With DFT-r2SCAN, we obtain for GaNiPdTi (F$\bar{4}$3m) an a-axis length of 6.042 Å, a calculated density of 8.514 g/cm³ and a mean nearest-neighbour distance of 2.616 Å.
With DFT-PBEsol, we obtain for GaAsO$_3$ (R3m) an average volume per atom of 12 Å³ per atom.
Calculations on AgScTe$_2$ (R3m) with rev-vdW-DF2 yield an average volume per atom of 29 Å³ per atom.
With BEEF-vdW, we obtain for CuZrHf (P4/mmm) (remark: doubtful: the average over energy may be far from the value at the Fermi level itself, and can even change the other way) a density of states N(E) averaged over approximately E$_F$ ± 0.2 eV of 0.594 states/eV per atom.
Calculations on Ge4SSeTe2 (R-3m, No. 166) with DFT-r2SCAN (remark: without LO-TO splitting) yield a highest Γ-point phonon frequency of 208 cm⁻¹.
With r2SCAN+rVV10, we obtain for PdK$_2$O$_3$ (C2/m) a formation energy from the elements of -1.1 eV atom⁻¹.
Calculations on Al$_2$Ga$_2$As$_3$Sb (C2) (-1% (001) biaxial strain) with DFT-HSE06 (remark: without LO-TO splitting) yield a highest Γ-point phonon frequency of 363 cm⁻¹.
With PET-OMAD-S (machine-learned potential), we obtain for Ca$_3$SrSb$_4$N$_4$ (Cm) an average volume per atom of 21 Å³ per atom.